DFT results

When the (11-1) surface of Ti7GeO16 in Pc is calculated with r2SCAN, the surface energy per unit area is 1.14 J/m2.
We ran r2SCAN on Li2Ag6Al in P42/mnm, no. 136 and found that its mean atomic volume is 16.2 Å3/atom.
When InSbTe3 in R3m, no. 160 is calculated with HSE06, the calculated VBM–CBM gap is 0.00 eV.
We ran r2SCAN on Li2MgAl5 in I4/mmm, no. 139 and found that its crystallographic density D_x is 2.14 g/cm3, its decomposition energy (negative if stable) is 45 meV per atom, its E_coh is 2.91 eV atom⁻¹ and its density of states at the Fermi level is 0.32 per eV per atom.
When Fe3AlSi2 in P6/mmm is calculated with r2SCAN, the modulus of rigidity (G) is 99 GPa and the Young modulus is 242 GPa.
When ZrNbTc2 in Fm-3m, no. 225 is calculated with r2SCAN, the crystallographic density D_x is 9.43 g/cm3, the decomposition energy (negative if stable) is 8 meV per atom, the E_coh is 6.59 eV atom⁻¹ and the density of states at the Fermi level is 0.80 per eV per atom.
When CaRhZn2 in Pnma is calculated with r2SCAN, the enthalpy of formation is -0.46 eV atom⁻¹.
We ran r2SCAN on the (001) surface of Ti4O5 in I4/m and found that its E_vac − E_F is 2.04 eV.
When Li3ScO3 in R-3, no. 148 is calculated with r2SCAN+rVV10, the crystallographic density D_x is 2.84 g/cm3, the decomposition energy (negative if stable) is 51 meV per atom and the E_coh is 5.20 eV atom⁻¹.
We ran r2SCAN on RhSn3 in Cmce and found that its mean atomic volume is 21.9 Å3/atom.
We ran r2SCAN+rVV10 on spinel CdAl2O4 and found that its mean atomic volume is 10.4 Å3/atom.
We ran r2SCANh on Sc7Al24SbN32 in Cmm2, no. 35 and found that its calculated band-gap energy (incl. SOC) is 0.97 eV, its crystallographic density D_x is 3.49 g/cm3 and its decomposition energy (negative if stable) is 247 meV per atom.
We ran HSE06 with spin-orbit coupling on AlSiSe in R-3m and found that its ΔE_g (smallest vertical gap minus band gap, HSE06 with SOC) is 0.51 eV and its SOC-induced band gap narrowing (HSE06) is 0.01 eV.
We ran r2SCAN on LiIrSn2 in Fm-3m, no. 225 and found that its mean atomic volume is 17.5 Å3/atom.
When NaLaTiO4 in P4/nmm, no. 129 is calculated with r2SCAN, the calculated lowest direct bandgap is 3.12 eV.
When Nb2PdIn in I4/mmm, no. 139 is calculated with r2SCAN, the mean atomic volume is 17.6 Å3/atom.